First-principles data

Pt2ZnGe2 (P-3m1), (0001)-oriented surface, 10.3 Å slab | r2SCAN | electronic density of states near the Fermi level (within about 0.2 eV) 0.207 states/eV per atom
Fe4Pt4Ni (I4/mmm), (1 0 0)-oriented surface, 8.1 Å slab | HSE06 | E_vac − E_F 4.48 eV
RbHg2InTe4 (I222), (0 1 0)-oriented surface, 4.4 Å slab | HSE06 | ionization energy 5.82 eV
Y8GeSe3S3 (R-3m), neutral vacant sulfur site (VS), 30-atom supercell | PBEsol | electronic density of states near the Fermi level (within about 0.4 eV) 0.466 states/eV per atom